Computed values

r²SCAN gives Pu6In2C in Fm-3m a net magnetization of 3.8 μ_B/atom.
r2SCAN+rVV10 with HSE06 band edges gives the cubic YH2(111)/rhombohedral Bi2GeTe4(0001) contact (remark: this method failed a lab check: a barrier's change between two metals on one substrate) a hole barrier height of 0.281 eV.
r2SCAN+rVV10 predicts that an orthorhombic Cu2SnTe3(010)/stannite-type Cu2CdGeTe4(110) stack has a shortest nearest-neighbour distance across the interface of 2.50 Å and an interfacial dipole of -0.145 eV.
r2SCAN+rVV10 with HSE06 band edges predicts that the cubic SrF2(110)/cubic CdS(110) heterointerface has a VBO (SrF2 relative to CdS) of -3.56 eV and a CBO (SrF2 relative to CdS) of 3.40 eV.